DFT results

Calculations on CaCu2Si2 (I4/mmm, no. 139) with DFT-r2SCAN yield a phonon-limited resistivity along the most conductive direction at 300 K of 6.87 μΩ-cm, a ratio of the resistivity along the least conductive direction to that along the most conductive of 1.41, a phonon contribution to the resistivity at 77 K (Ziman formula, r2SCAN meta-GGA) of 1.03 μΩ-cm, a phonon-limited temperature coefficient of resistivity α (r2SCAN, 300 K) of 0.393 % per K, a Drude relaxation time at 300 K (r2SCAN) of 16.2 fs and a plasma energy ħω_p (r2SCAN) of 5.95 eV. With harmonic phonons (r2SCAN+U, with PBEsol+U's Born charges), we obtain for Li5Cu3Co2O10 (C2/m, no. 12) a minimum Γ-point optical phonon frequency using r2SCAN with a Hubbard U correction (imaginary modes negative) of 108 cm^-1, a r2SCAN+U wavenumber of the highest optical mode at Γ excluding the non-analytical term of 630 cm^-1, a lowest phonon frequency at cell-doubling wave vectors (r2SCAN+U, negative if imaginary) of 54 cm^-1, a largest imaginary phonon frequency (r2SCAN+U, reported as negative, 0 if none) of 0 cm^-1, a phonon ω_max (r2SCAN+U) of 632 cm^-1 and an average phonon frequency (r2SCAN+U) of 389 cm^-1. Calculations on BaNi2Zn3In6 (P6/mmm) with DFT-PBEsol yield a magnetization M of 0.00 μB/atom. Calculations on Zr3P2Te (P6_3/mmc, no. 194) (wavelength: 633, thickness: 10) with DFT-PBEsol yield a lowest plasma energy E_p over electric-field directions of 2.94 eV, an ω_p,mid/ω_p,max (principal values) of 0.76, a reflectance at 633 nm of 65 %, a negative of the ratio of the real to the imaginary part of the permittivity at 633 nm of 0.73, a CIE L* of 78 and a CIE a* of 7. Calculations on Na2MgP (P4/nmm, no. 129) with r2SCAN+rVV10, from the optical spectrum yield a plasma frequency ω_p of the free electrons of 2.73 eV. With DFT-HSE06, we obtain for WCI2 (Imm2, no. 44) a calculated bandgap energy of 0.00 eV. Calculations on Li2ZnIn2 (I4_1/amd, no. 141) with DFT-r2SCAN yield a lowest plasma energy E_p over electric-field directions of 5.65 eV, a flat-surface absorptance averaged over the solar spectrum of 28 %, a negative of the ratio of the real to the imaginary part of the permittivity at 250 nm of 1.54, a reflectance at 250 nm of 68 %, a luminous transmittance in daylight (10 nm film) of 67 % and a reflectance difference between polarizations at 250 nm of 0 points. With r2SCAN+rVV10, we obtain for ThNI (R-3m) an electron DOS mass of 0.64 m₀, an effective electron mass m_n* in the direction of lowest mass of 0.68 m₀, an electron effective mass in the heaviest direction of 0.68 m₀, an energy separation to the next conduction band at the CBM of 1.20 eV, a m*_DOS,h of 3.02 m₀ and a lowest hole effective mass in any crystal direction of 0.68 m₀. Calculations on V5P3 (P63/mcm) with DFT-PBEsol yield a mean linear thermal expansion coefficient at 300 K (full QHA, PBEsol) of 8.3 ppm/K and a fraction of the positive thermal expansion canceled by negative-Grüneisen modes at 300 K (PBEsol) of 0.0 %. Calculations on W2PSe4Cl3 (R3, no. 146) with DFT-HSE06 yield a calculated bandgap energy of 2.04 eV. With r2SCAN+D4, we obtain for YHS (P-6m2) a minimum VB1–VB2 splitting over states near the VBM of 1.28 eV, a lowest hole effective mass in any crystal direction of 0.20 m₀, a largest principal effective mass of holes of 1.14 m₀ and a vertical energy spacing from the valence band edge to the next band below of 1.36 eV. With DFT-HSE06, we obtain for KCaTaS4 (Pnma, no. 62) a calculated E_g^dir of 3.54 eV.